YB(0001) slab (space group R-3m)
functional: r²SCAN+D4
surface energy σ: 1.00 J/m²

La$_2$Ni$_3$Zn (space group R-3m)
functional: revTPSS
ΔH$_f$: -0.22 eV atom⁻¹

Bi$_5$Ir$_2$O$_{12}$ (space group C2/m), compare: mixture
functional: PBEsol
V$_{PBEsol}$: 14.35 A^3/atom
E$_f$ (PBEsol): -1.113 eV atom⁻¹
highest PBEsol on-site magnetic moment: 0.00 Bohr magnetons

RhAl31Bi16Sb16 (space group C2)
functional: HSE06
calculated band gap E$_g$: 0.42 eV

Gd$_7$Ni$_2$Te$_2$(0 1 1) slab (space group Imm2)
functional: r2SCAN
remark: on the first side of (011), next to Gd
ΔE‡_diss(H$_2$*, r²SCAN): 0.04 eV
TS energy for H$_2$ bond scission calculated with the r2SCAN meta-GGA: -0.07 eV

L12 MnPd$_3$
functional: r2SCAN
remark: the magnetic order is undecided
net magnetization: 0.00 μB/atom

ZrPtZn$_5$(3 1 2) slab (space group P4/mmm)
functional: r2SCAN
work function: 3.91 eV

Cu$_4$MnTe$_4$(0001) slab (space group P-3m1)
functional: r²SCAN+rVV10
surface energy σ: 0.17 J/m²